Simulation summary

[PBEsol] Ca3NbVO8 [Cm] (remark: doubtful: the cell and its end members may not have kept one structure): mixing enthalpy with respect to C2/m Ca₃V₂O₈ and C2/m Ca₃Nb₂O₈ = 11.14 meV atom⁻¹